[HSE06 on r2SCAN geometries] amorphous Ga-Zn-O with Ga:Zn = 2:1, O atom (bonded to 2 Ga and 1 Zn; 3.26 Å from the defect) at an O vacancy holding one H (charge +1; as H on metal; the missing O was bonded to 3 Ga; nearest metals Ga at 1.8 Å, Ga at 2.0 Å, Ga at 2.3 Å, Zn at 3.2 Å and Ga at 3.3 Å) (remark: such values missed their lab check; a learned potential made the glass): C_Q (e²qQ/h) of ¹⁷O = 6.33 MHz
[transition-state theory on r2SCAN+rVV10] a-SiC:H with 42 at.% H (modeled as Si40C44H60), reaction Si-H + HF → Si-F + H2 of one molecule with one Si-H bond, cleavage of one typical 1.48 Å bond between the attacked Si (bonded to 1 H, 3 C) and H (bonded to 1 Si) (remark: not checked against measurements; the glass is a bond-switching model; no tunnelling or back reaction): log10(A/s⁻¹) at 25 °C (ZPE term included in A) = 13.2, log10 of the reaction rate constant k in s⁻¹ at 400 °C, starting from the molecular precursor state beside the bond = -1.1, log₁₀ k_eff (effective rate per bond in s⁻¹, equilibrium with 1 bar gas, 400 °C) = -5.1, log10(A/s⁻¹) at 400 °C (ZPE term included in A) = 12.5, log10 of the reaction rate constant k in s⁻¹ at 900 °C, starting from the molecular precursor state beside the bond = 4.5, log₁₀ k_eff (effective rate per bond in s⁻¹, equilibrium with 1 bar gas, 900 °C) = -0.4
[RPBE at r2SCAN's lattice] 4H-silicon carbide (space group P63mc, #186), N_i-P_Si, 4H polytype, charge 0, Cs symmetry, local vibrational mode: the 3rd highest of 3, mostly of atoms other than the defect's N and P, in a phonon gap (remark: its lab check passed, but had no case like this): harmonic vibrational frequency = 668 cm^-1
[DFT-r2SCAN] low-density non-crystalline InGaZnO4 (mass density 4.75 g/cm³), Zn atom (bonded to 4 O; 3.77 Å from the defect) at interstitial H (charge -1; as a hydroxyl; nearest metals Ga at 2.3 Å, Zn at 2.5 Å, Ga at 2.7 Å, Ga at 2.8 Å and Zn at 3.0 Å) (remark: not checked against measurements; a learned potential made the glass; it may ionize in a larger cell; metals trap two of the electrons, and in HSE06 such forms are almost never as stable as charge +1; includes a lasting rearrangement of the glass; without the cell's charged background, about 0.2 eV higher per unit of positive charge; with the core hole its sign may differ): initial-state contribution to the Zn 1s binding energy shift from the average over Zn atoms in the defect-free film = 0.08 eV, initial-state contribution to the Zn 1s binding energy shift, referenced to the same atom with no defect present = -0.27 eV
[DFT-r2SCAN] an O vacancy holding one H in amorphous In-Zn oxide (In:Zn = 2:1), mean over sites (remark: a learned potential made the glass; not checked against measurements; leaves out levels buried in the valence band, so may be too shallow; some of its traps are shallow in r2SCAN, and may ionise in a larger cell): filled KS defect level referenced to the conduction-band minimum, charge -1 = 0.01 eV
[one-shot HSE06 on r2SCAN+rVV10 orbitals and geometries] freestanding (001)-oriented HfO2 thin film 4 cation layers thick, cut from the ferroelectric orthorhombic Pca2_1 phase, polar axis [001], substitutions of 2 F for one O, 2 per side per 26 Å², surfaces named by the polarization before relaxation (remark: not checked against measurements; the film left that phase as it relaxed, and what it became depends on the search): surface excess energy per unit area, averaged over the top and bottom surfaces and referenced to the crystal and free HF and H2O at 0 K = -1.498 J m⁻², ΔE vs. bulk m-phase (P21/c) and free HF and H2O at 0 K = -540.8 meV per cation
[DFT-PBEsol] amorphous SiO2 slab bearing 4.1 OH per square nanometer of surface, band of the wag of CH2 bonded to C and N (mixed with the umbrella of CH3 bonded to C; 2 modes per cell) at the reacting site before the step O-H* + O-Hf(NEtMe)3* → (O)2Hf(NEtMe)2* + HNEtMe (earlier: Hf(NEtMe)4 binds at O-H and loses NEtMe as HNEtMe), cell area 1.5 nm² (remark: such values missed their lab check in r2SCAN+rVV10; one small patch, and a learned potential made the glass): intensity-weighted centroid of the harmonic frequencies = 1314 cm^-1
[optB88-vdW//rev-vdW-DF2] the reaction CH2NH2* → CH2* + NH2* on Al-terminated θ-CuAl2(001) (remark: not checked against measurements): reaction energy at infinite separation of the adsorbed species = -1.33 eV
[DFT-r2SCAN] amorphous Ga-Zn oxide (Ga:Zn = 1:5), O atom (bonded to 4 Zn; 2.31 Å from the defect) at interstitial H (charge +1; as a hydroxyl; nearest metals Zn at 2.3 Å, Zn at 2.4 Å, Zn at 2.5 Å, Zn at 2.7 Å and Zn at 2.7 Å) (remark: not checked against measurements; a learned potential made the glass; includes a lasting rearrangement of the glass; without the cell's charged background, about 0.2 eV higher per unit of positive charge; with the core hole its sign may differ): initial-state contribution to the O 1s binding energy shift from the average over O atoms in the defect-free film = -0.27 eV, initial-state contribution to the O 1s binding energy shift, referenced to the same atom with no defect present = -0.09 eV
[B2GP-PLYP-D3(BJ)//ωB97X-D3(BJ)] gas-phase dissociative ionization e⁻ + InMe2(O2CH) → InMe2 + O2CH⁺ (rearranged) + 2 e⁻ (remark: not checked against measurements): 0 K thermochemical limit for the reaction = 12.17 eV
[DD-PBE0 on HSE06 geometries] silicon, v_Si-Se_Si, charge 0, spin 1, about C3v symmetry, nucleus: Si with 3 Si at 2.35 to 2.37 Å, with the most spin, mean of 3 alike (remark: the ground state is unsure; the isotropic part lacks core polarization): isotropic hyperfine constant a(²⁹Si) = -216 MHz, ²⁹Si dipolar hyperfine coupling T (A∥ = a_iso + 2T) = -16.9 MHz
[binary-encounter-Bethe (BEB) theory on Hartree-Fock orbitals with an ωB97M-V threshold] gaseous SbHCl, name: chlorohydridoantimony (remark: not checked against measurements): Maxwellian electron-impact ionization rate coefficient at T_e = 2 eV = 4e-16 m³/s, Maxwellian electron-impact ionization rate coefficient at T_e = 3 eV = 2.8e-15 m³/s, Maxwellian electron-impact ionization rate coefficient at T_e = 5 eV = 1.6e-14 m³/s, Maxwellian electron-impact ionization rate coefficient at T_e = 10 eV = 7.1e-14 m³/s
[HSE06 (partly with r2SCAN force constants) + T-matrix and Boltzmann transport] α-alumina (space group R-3c, #167), Cr_Al, charge state 0, 3 unpaired spins, defect concentration 1e20 cm⁻³, isotropic average (remark: the same calculation in r2SCAN missed its lab check; leaves out scattering by the defect's spin or reorientation): lattice contribution to thermal conductivity at 300 K including boundary scattering with L_b = 20 nm = 12.3 W/m-K, lattice contribution to thermal conductivity at 300 K including boundary scattering with L_b = 100 nm = 20.5 W/m-K, lattice contribution to thermal conductivity at 300 K including boundary scattering with L_b = 1000 nm = 30.0 W/m-K
[ωB97M-V//ωB97X-D3(BJ)] gas-phase silylation Al(CH3CH(CH3)O)(CH3)2 + Si2H6 → Al(CH3CH(CH3)O)(SiH3)(CH3) + SiH3CH3: Eckart-barrier tunneling enhancement factor at the highest saddle point at 100 °C = 1.1, Eckart-barrier tunneling enhancement factor at the highest saddle point at 200 °C = 1, Eckart-barrier tunneling enhancement factor at the highest saddle point at 300 °C = 1, Eckart-barrier tunneling enhancement factor at the highest saddle point at 400 °C = 1
[transition-state theory on optB88-vdW//r2SCAN+rVV10] clean ruthenium (0001) surface, reaction [C4H9S]* + HfCp2Cl2 → Cl* + [C4H9S]Hf(C5H5)2Cl (HfCp2Cl2 = dichlorobis(cyclopentadienyl)hafnium) at a full inhibitor layer of butanethiol (bound by BuSH → C4H9S* + ½ H2; 5.7 per nm²), 1.57 nm² supercell, gas pressure 10 Pa (remark: not checked against measurements; from a constrained structure, not a true saddle; the final products' energy is unknown; with estimated vibrations): log10 of the site-normalised net rate (s⁻¹) at 150 °C, parallel reactions not considered = -85.9, log10 of the site-normalised net rate (s⁻¹) at 250 °C, parallel reactions not considered = -69.9, log10 of the site-normalised net rate (s⁻¹) at 350 °C, parallel reactions not considered = -59.1
[ωB97M-V//ωB97X-D3(BJ)] gas-phase ion-pair formation e⁻ + Ga(allyl)Me → Ga(allyl)⁺ + CH3⁻ + e⁻ (remark: not checked against measurements): 0 K thermochemical limit for the reaction = 8.35 eV